1. PdNiSn4(010) [P21/c, No. 14], 10.4 Å thick: HSE03 (remark: doubtful: the cells may differ in a second way, such as a distortion that only some of them made, so their differences needn't come from the stated change) E_vac − E_F 4.3 eV
2. TaNb2Ge6 [C222], (001) surface, 6.7 Å film: r2SCAN surface energy γ 1.9 J/m^2
3. Hg3Zn3Se2Te4 [Cm, No. 8], neutral Hg-site vacancy (site 2 of 3), 36 atoms per supercell, pure elements as reference: r2SCAN formation energy E_f 1.1 eV
4. Sn4GeSi3 [Amm2]: r2SCAN unit-cell edge length a 4.277 Å, lattice constant b 8.500 Å, c lattice constant 12.09 Å
5. CsZnInCl6 [P312], neutral Cl vacancy, 27-atom cell: PBEsol mean outward relaxation of the nearest neighbours around the defect 0.219 Å, maximum host-atom displacement 0.925 Å
6. BaPdAg2Ga4 [R-3m], (10-10) surface, 6.3 Å film: r2SCAN E_vac − E_F 3.7 eV
7. MgCuAs(11-20) [P3m1, No. 156], 4.1 Å thick: r2SCAN+D3(BJ)-ATM VBM depth below vacuum 4.8 eV
8. Ti5N [C2/c, No. 15]: MACE-MPA-0 (machine-learned potential) Voigt–Reuss–Hill shear modulus 33.55 GPa, VRH Young's modulus 93.04 GPa, highest Γ-point phonon frequency of the simulation cell 521.3 1/cm, Poisson's ratio from the Hill-averaged bulk and shear moduli 0.386, speed of sound (longitudinal, polycrystalline) 6.222 km s⁻¹, transverse acoustic velocity v_T in polycrystalline form 2.677 km s⁻¹
9. RaGa2Br6 [R3, No. 146]: r2SCAN+D3(BJ)+SOC average electron effective mass 1.28 m₀
10. ordered Al0.125In0.625Ga0.25Te0.25Se0.75 [Pm, No. 6]: HSE06+D3(BJ) theoretical band gap 0.9 eV
11. FePt2Ni8, film, in (100) orientation,, thickness: approx. 12 Å, indexing: ordered cell, substitution: Pd for outermost Pt: HSE06 (remark: doubtful) E_vac − E_F 4.3 eV
12. Sc3IrO6 [R-3, No. 148], neutral Sc-site vacancy, periodic cell with 40 atoms: mBJ net spin magnetic moment per cell 3 Bohr magnetons, maximum atom-resolved spin moment 0.757 Bohr magnetons